Computed values

Q: What does DD-PBE0 on HSE06 geometries give for a vacancy of Si next to interstitial H in diamond cubic Si [Fd-3m] (charge 0, spin 1/2, about Cs symmetry, nucleus: Si with 4 Si at 2.36 Å, 3.8 Å from the atom with the most spin)?
A: The spin-up minus spin-down electron count in the atom's Voronoi cell is 0.037 electrons.